{"compound": "ZnCuAgGeTe4", "space_group": "I-4", "system": "Cd_Ag defect, 20% Cd-doped", "method": "GGA-PBEsol", "density of states within about 0.4 eV of the Fermi level [states/eV per atom]": 0.204}
{"compound": "GaRhFeRu", "space_group": "F-43m", "system": "Ag_Ru defect, substituted fraction x = 1/8", "method": "GGA-PBEsol", "density of states within about 0.4 eV of the Fermi level [states/eV per atom]": 0.630, "spin polarisation near the Fermi level [%]": 14.53, "net spin moment of the cell [μB]": 33.22, "largest spin moment on one atom [μB]": 3.113}